{"compound": "MnAuSe4", "space_group": "P2/m", "system": "spins parallel", "method": "r²SCAN", "total magnetic moment per atom [μB per atom]": 0.67}
{"compound": "GdIn4", "space_group": "P2_1/m, monoclinic", "method": "HSE06", "total magnetic moment per atom [μB per atom]": 1.46}